DFT results

| compound | space group | case | theory | result | measured |
|---|---|---|---|---|---|
| KTlCr$_{2}$F$_{6}$ (potassium thallium chromium fluoride) | Fm-3m, no. 225 | +3% biaxial strain in the (001) plane | PBEsol | density 5.186 g/cm3; average nearest-neighbor distance 2.249 Å; shortest center-to-vertex distance in the K coordination polyhedron 2.942 Å; maximum first-shell bond length around potassium 3.023 Å; (001) out-of-plane strain -2.355 % | - |
| Ga$_{2}$AlN$_{3}$ (gallium aluminum nitride) | R3, no. 146 | - | PBEsol | density 5.214 g/cm3; average nearest-neighbor distance 1.915 Å; a-axis lattice constant 5.468 Å; c-axis lattice parameter 15.38 Å; mean distance d$_{avg}$ of the 4 nearest atoms from the Ga site 1.945 Å | - |
| ZrW | Cmmm | - | PBE | density 12.26 g/cm3; average nearest-neighbor distance 2.886 Å; a-axis lattice constant 3.315 Å; unit-cell parameter b 4.756 Å; c-axis lattice parameter 4.726 Å; mean distance d$_{avg}$ of the 8 nearest atoms from the Zr site 2.892 Å | - |
| AlB5As6 | P-62m | - | rVV10 | density 3.571 g/cm3; average nearest-neighbor distance 2.013 Å; a-axis lattice constant 6.116 Å; c-axis lattice parameter 7.617 Å; average distance from the As site to its first coordination shell 1.995 Å | - |
| bcc Sn | - | - | r²SCAN | density 7.310 g/cm3; average nearest-neighbor distance 3.272 Å; a-axis lattice constant 3.778 Å; shortest Sn nearest-neighbor distance 3.272 Å | Sn (white tin, I41/amd): density 7.3 g/cm³ (293 K) |
| Na$_{2}$Cu$_{2}$WO$_{6}$ (sodium copper tungsten oxide) | C2/m, no. 12 | - | PBEsol | density 5.568 g/cm3; average nearest-neighbor distance 1.996 Å; a-axis lattice constant 5.844 Å; unit-cell parameter b 8.491 Å; c-axis lattice parameter 6.029 Å; β (conventional cell) 115.4 ° | - |
| VWN$_{2}$ (vanadium tungsten nitride) | P-3m1, no. 164 | - | PBEsol | density 11.81 g/cm3; average nearest-neighbor distance 2.095 Å; a-axis lattice constant 2.787 Å; c-axis lattice parameter 5.495 Å; mean distance d$_{avg}$ of the 6 nearest atoms from the W site 2.159 Å | - |
| In$_{4}$AlN$_{5}$ (indium aluminum nitride) | I4/mmm, no. 139 | - | PBEsol | density 7.797 g/cm3; average nearest-neighbor distance 2.184 Å; a-axis lattice constant 3.230 Å; c-axis lattice parameter 22.71 Å; mean distance d$_{avg}$ of the 6 nearest atoms from the In site 2.297 Å | - |